First-principles data

We ran PET-OMat-S (machine-learned potential) on the (10-10) surface of Rb2NaRhCl6 [P-3m1] (6.0 Å film) and found that its surface energy σ is 0.08 J/m².
We ran DFT-PBEsol on the Pt_Ir defect in cubic IrNaK2H6 [No. 225] (1 of 4 replaced) and found that its substitution energy is 0.68 eV.
When an orthorhombic Al3NiRh2Zr2Hf(010) slab [No. 38] (6.1 Å thick film) is calculated with DFT (r2SCAN), the average nearest-neighbor distance is 2.560 Å, the film thickness (nucleus to nucleus) is 4.561 Å and the closest atom–atom distance is 2.430 Å.
We ran HISS on a (10-10)-cut slab of AlInPt4Y2 (thickness of about 8 Å, with substitution of the outermost Pt by Ni) and found that its workfunction is 3.51 eV.
When the neutral Se_S defect (site 1 of 2) in triclinic Ga2MnS2Se2 [No. 1] (35-atom supercell) is calculated with HISS, the calculated largest eigenvalue gap in the neighborhood of the Fermi level is 3.237 eV, the calculated HOMO-LUMO energy gap ΔE_HL is 3.237 eV, the total magnetic moment per cell is 25 μB and the maximum local spin moment is 4.535 μB.
We ran BLYP on the neutral Sb_i defect in trigonal Mn2Cu2Ca3Sb4 [No. 164] (33-atom supercell) and found that its DOS near E_F (about ±0.4 eV) is 0.356 states/eV per atom, its spin polarization near the Fermi level is 7.98 %, its total magnetic moment per cell is 1.23 μB and its maximum local spin moment is 3.492 μB.
We ran HSE12s on the N_S defect in hexagonal Hf4SeS [No. 187] (1 of 4 replaced) and found that its DOS near E_F (about ±0.4 eV) is 0.296 states/eV per atom.
When the Pb_As defect in cubic IrAs3 [No. 204] (1 of 24 replaced) is calculated with DFT (r2SCAN), the cell length a is 8.565 Å, the mean dopant–neighbour distance over the 4 closest atoms is 2.659 Å and the atomic volume change ΔΩ/Ω_0 is 1.819 %.
We ran hybrid DFT (HSE06) on P substituting for N (next to 5 Ta) in Ta5MoN6 [P31m] (1 in 18) and found that its DOS near E_F (about ±0.4 eV) is 0.217 states/eV per atom.
We ran DFT (r2SCAN) on a neutral Cl vacancy (site 2 of 2) in Fr2AsCl5 [I4mm] (32-atom cell) and found that its total magnetic moment per cell is 1 μB and its maximum local spin moment is 0.355 μB.
When hexagonal MoWSSe3 [No. 187] is calculated with r²SCAN+D3(BJ), the cell length a is 3.263 Å and the cell length c is 25.79 Å.
We ran DFT-PBEsol on a neutral Pt vacancy (site 1 of 2) in Ba8Pt3Pd2 [C2/m] (26-atom cell, from the pure elements) and found that its energy of formation is 0.93 eV.
We ran WC on orthorhombic Al6Mn and found that its DOS near E_F (about ±0.4 eV) is 0.330 states/eV per atom.
When the neutral In_Zr defect (8-fold site) in hexagonal In3Zr5 [No. 193] (32-atom supercell) is calculated with rMS-RPBEl, the DOS near E_F (about ±0.4 eV) is 0.973 states/eV per atom.
We ran DFT-PBEsol on the neutral Ge_Si defect (site 3 of 6) in monoclinic Si8CGe7 [No. 8] (32-atom supercell) and found that its DOS near E_F (about ±0.4 eV) is 0.098 states/eV per atom.
When the (11-20) surface of CsICl6 [R-3m] (10.0 Å film) is calculated with hybrid DFT (HSE06), the CBM depth below vacuum is 4.61 eV.